Calculated properties

the Mo-Co compound Mo3Co (Pm-3n, cubic) was studied in LDA (VWN) (remark: doubtful), where its net magnetic moment μ equals 0.26 Bohr magnetons per atom.
Within PBEsol+D3(BJ)+U, the Dy-Cu-Au compound Dy2CuAu (Fm-3m, cubic) is found to have a net magnetic moment μ of 2.45 Bohr magnetons per atom.
Within GGA-PBEsol, titanium niobium cobalt silicide (TiNbCoSi2) (I-4m2, tetragonal) is found to have a net magnetic moment μ of 0.35 Bohr magnetons per atom.
tantalum vanadium iridium oxide (TaVIr2O8) (Immm, orthorhombic) was studied in r2SCAN+rVV10, where its net magnetic moment μ equals 0.04 Bohr magnetons per atom.